DFT results

Calculations on hexagonal VIr3 [#194] with PBEsol yield a basal-plane ρ_e-ph at room temperature of 13.48 μΩ cm, a c-axis electron-phonon resistivity at room temperature of 9.013 μΩ cm, an electron-phonon mass enhancement parameter λ of 0.239 and a conduction-electron mean free path at room temperature of 13.13 nm. With WC, we obtain for cubic Sr2WAlO6 [#225] a V/N of 11.6 A^3/atom. Calculations on rhombohedral manganese metasilicate (MnSiO3) [#148] with rigid-ion Morse (force field) (remark: without LO-TO splitting) yield a highest phonon wavenumber at q = 0 (without LO–TO splitting) of 903 cm⁻¹. Calculations on trigonal MoPt2Se4Te2 [#164] with LDA (VWN) yield a net spin moment of 0.00 Bohr magnetons per atom.